Simulation summary

Zr (space group Fm-3m), (110) surface, 11.0 Å film by DFT-r2SCAN → mean nearest-neighbour distance 3.108 angstrom, geometric slab thickness excluding atomic radii 9.323 angstrom, minimum interatomic distance 3.070 angstrom
Mg2Sc3Hf (space group P4/mmm), In substituting for Mg, 1 in 8 by DFT (LDA) (remark: doubtful: it includes the strain energy of another functional's geometry) → energy of substitution -1.24 eV
SrAgZnSi2 (space group I-4m2, #119), (100) face, 6.4 Å thick by HSE03 → calculated electronic band gap 0.00 eV
Sc7TaPt2Pd4Zn2 (space group Cm, #8), middle pair by r2SCAN+D3(BJ) (remark: doubtful: the cells may differ in a second way, such as a distortion that only some of them made, so their differences needn't come from the stated change) → pair binding energy (negative = bound) -0.358 eV